Calculated properties

When Sn4S3Se5 [No. 156] (using the Mo4S3Se5 cell parameters) is calculated with LDA (remark: doubtful), the N(E) within ~0.4 eV of EF is 0.625 states/eV per atom. We ran r2SCAN+D4 on CsNO [Amm2] and found that its V/N is 20.7 Å3/atom. When Na3ScAs2 [No. 65] (pressurized to 2 GPa) is calculated with PBEsol, the longest Na bond length in the first coordination shell is 2.870 Å and the change in cell volume is -6.380 %. We ran PBE on Nb2WRuO8 [Cmm2] and found that its calculated minimum direct energy gap is 0.224 eV. We ran RPBE on YIn2Al2N5 [Cm] (+2% uniaxial strain along [010], other dimensions held) and found that its electron effective mass is 0.22 m_e. We ran r2SCAN on ZrMoN2 [No. 164] and found that its V/N is 11.1 Å3/atom. When Mg2STe [P4/mmm] (at 8 GPa) is calculated with PBEsol (remark: doubtful), the harmonic average of the effective mass of holes over crystal directions is 0.352 m_e. When Al2PSb [No. 160] is calculated with LDA, the V/N is 24.0 Å3/atom. When Mg4S2SeTe [P3m1] is calculated with PBEsol, the softest optical mode frequency at q = 0 (negative if unstable) is 35.18 1/cm. When VNbO4 [No. 8] is calculated with PBEsol, the shortest V–X distance (X any atom) is 1.737 Å. We ran PBE+D3(BJ) on tungsten disulphide (WS2) [No. 194] (-0.5% equibiaxial strain in (0001)) and found that its unit cell dimension a is 3.138 Å, its lattice constant c is 12.15 Å, its density is 7.948 g/cm³, its mean distance to the closest neighbouring atom is 2.404 Å, its min. W–1NN distance is 2.404 Å and its longest W bond length in the first coordination shell is 2.404 Å. Experimentally, unstrained WS2 (P63/mmc) has a = 3.158, c = 12.34 Å (single crystal, X-ray diffraction). Experimentally, unstrained WS2 (hexagonal, P63/mmc) has a density of 7.5 g/cm³ (298 K). We ran rev-vdW-DF2 on InGaSe2 [No. 160] and found that its formation energy from the elements is -0.50 eV per atom. We ran AM05 on K [Im-3m] and found that its elastic tensor component C44 is 4.02 GPa, its polycrystalline Poisson's ratio ν (Hill average) is 0.313, its speed of sound (longitudinal, polycrystalline) is 3.322 km s⁻¹, its vt (polycrystal) is 1.732 km s⁻¹ and its Debye temperature derived from elastic moduli is 144.4 K. Measurements on K (Im-3m) find a C44 of 1.9 GPa (300 K), a Poisson's ratio of 0.35 (bcc), a longitudinal speed of sound of 2600 m/s (bcc, 293 K), a transverse speed of sound of 1230 m/s (at 12 MHz) and a Debye temperature of 89.4 K (0 K). We ran rSCAN on ScTaFe3Pt3 [No. 115] and found that its N(E) within ~0.2 eV of EF is 0.396 states/eV per atom, its spin polarization near EF is -87.10 % and its largest atomic spin magnetic moment is 2.522 μB. We ran SevenNet-0 (machine-learned potential) on hexagonal yttrium orthoaluminate [No. 194] and found that its structural energy difference relative to the I4/mcm form is 39.62 meV per atom. We ran LDA on Fe2Co4InAl [No. 166] (+1.2% equibiaxial strain in (0001)) and found that its largest atomic spin magnetic moment is 2.876 μB.